Computed values

We ran r²SCAN+rVV10 on polar orthorhombic Hf₀.₅Zr₀.₅O₂ (space group 29) with a cation-site C fraction of 6.25% (stress-free, one quasi-random Hf15Zr15C2O64 cell) and found that its effective coordination number of O is 3.1 and its mean bond length of O is 2.049 Å.

We ran r2SCAN on a Ga atom (bonded to 4 O; 3.08 Å from the defect) at interstitial H (charge -1; as H on metal; nearest metals Zn at 1.7 Å, Ga at 1.7 Å, Ga at 3.1 Å, Ga at 3.4 Å and Zn at 3.5 Å) in amorphous indium gallium zinc oxide with an atomic ratio of In:Ga:Zn = 2:2:1 (remark: not checked against measurements; a learned potential made the glass; usually not the lowest form at this charge; without the cell's charged background, about 0.2 eV higher per unit of positive charge; with the core hole its sign may differ) and found that its initial-state Ga 1s binding-energy shift (relative to its element's mean in the defect-free film) is -0.14 eV and its initial-state Ga 1s binding-energy shift (relative to the same atom without the defect) is 0.09 eV.

When a Si atom (bonded to 3 H and N, and to O of the surface) of intact adsorbed trisilylamine on am-InGaZnO₄ with a surface OH concentration of 6.9 per nm² (coverage 0.86 per nm²) is calculated with PBEsol ΔSCF on r²SCAN+rVV10 geometries (remark: its lab check passed, but had no case like this; one small patch, and a learned potential made the glass; the surface is metastable, as it has a lower form; at best metastable, as a reacted form is lower), the core-level Si 2p3/2 binding energy (from the vacuum level of the adsorbate-free surface, calibrated to one measured line) is 105.59 eV.

When wurtzite GaN co-doped with Mg (4.17% of cation sites) and Ti (4.17% of cation sites) (stress-free, one quasi-random Ga44Mg2Ti2N48 cell, uniform polarization reversal through the layered hexagonal structure) is calculated with PBEsol (remark: not checked against measurements), the switching barrier is 402.9 meV per formula unit, the energy of the reversed state relative to the start, with the dopants left in place is 0.8 meV per formula unit and the spontaneous polarization (half the charge switched along c) is 132.4 μC/cm².

When AlN in the flat-layer P6_3/mmc-type hexagonal structure (planarity imposed), with Mg on 25% and Ta on 12.5% of cation sites (clamped to the wurtzite phase's (0001) plane at +3% biaxial strain, one quasi-random Al30Mg12Ta6N48 cell) is calculated with PBEsol (remark: not checked against measurements), the energy relative to the wurtzite film is 28.9 meV per formula unit.

When the gas-phase dissociative electron attachment e⁻ + EtSH → CH2SH + CH3⁻ (parent molecule: ethanethiol) is calculated with CCSD(T)//ωB97X-D3(BJ) (remark: not checked against measurements), the thermochemical threshold energy at 0 K is 3.47 eV.

We ran CCSD(T)//ωB97X-D3(BJ) on the gas-phase dissociative electron attachment e⁻ + CHF2Cl → CF2Cl + H⁻ (remark: not checked against measurements) and found that its thermochemical threshold energy at 0 K is 3.61 eV.

We ran harmonic transition-state theory on optB88-vdW//rev-vdW-DF2 on the reaction Al(CH3)3* → Al(CH3)2* + CH3* on Al/Ni-terminated NiAl(110) precovered with 0.6 iPr-amd per nm² (1.64 nm² cell, iPr-amd: N,N'-diisopropylacetamidinate) (remark: the same calculation in rev-vdW-DF2 missed its lab check on clean surfaces' barriers; may be too fast, as any rise to the separated fragments isn't counted) and found that its log10 of the forward rate constant in s⁻¹ (200 °C) is 10.7, its log10 of the forward rate constant in s⁻¹ (300 °C) is 11.1, its log10 of the forward rate constant in s⁻¹ (400 °C) is 11.3 and its log10 of the reaction probability per collision from the gas (300 °C, if the layer doesn't block it) is 0.0.